Computed values

HfRh2Ir [P4/mmm]; DFT (r2SCAN); imaginary part of the interband dielectric function at 3 eV: 25; imaginary part of the interband dielectric function at 5 eV: 13
C10H14CdN8O2 [P-1]; hybrid DFT (HSE06); theoretical energy gap: 6.0 eV
CoMn₃Mo₂ [No. 166]; DFT (r2SCAN); magnetisation μ0M: 0.35 T; spin polarisation P(EF): -12 %
AgCo₂Ti₃ [No. 123]; DFT (r2SCAN); mean Ti Bader volume: 10.8 Å³; mean Co Bader volume: 16.9 Å³; mean Ag Bader volume: 21.6 Å³
Cu₅Mg [No. 12]; DFT (r2SCAN); electric field gradient Vzz at Mg: -0.19 ×10²¹ V/m²; asymmetry parameter η of the Mg EFG tensor: 0.58; magnitude of the Mg quadrupole coupling constant: 0.915 MHz; highest nuclear quadrupole resonance frequency of magnesium: 0.259 MHz
SnAu₂Ba₂ [No. 71]; DFT (r2SCAN); NN Au–Au separation: 2.88 Å; Au–Sn nearest-neighbor distance: 3.04 Å; Ba–Au nearest-neighbor distance: 3.38 Å
Ag2Au6Sb [C2/m]; DFT (r2SCAN); NN Au–Au separation: 2.73 Å; NN Ag–Ag separation: 2.77 Å; Ag–Sb nearest-neighbor distance: 2.89 Å
ZrGaKBr₆ [No. 163]; hybrid DFT (HSE06); theoretical direct band gap: 2.91 eV; theoretical fundamental gap including spin–orbit effects: 2.87 eV